{"compound": "fluorinated (1̄11) facet of m-HfO₂ (θ_F = 18.3 nm⁻²)", "system": "surface Hf atom (bonded to 4 F and 4 O; 2.2 Å below the adsorbate-free surface's top heavy atom; one of 2 alike) beside intact adsorbed CoCp(CO)2, θ = 0.76 nm⁻²", "method": "HSE06 ΔSCF on r²SCAN+rVV10 geometries", "remark": "its lab check passed, but had no case like this; the surface is metastable, as it has a lower form; its calibration, in a metal, may not carry over; a bond of the surface opens; less sure, as electrons probably drifted into a level that the hole pulls down; less sure for a transition metal in a compound", "Hf 4f7/2 BE (vs. E_vac of the adsorbate-free surface, one-point calibration to experiment) [eV]": 24.80}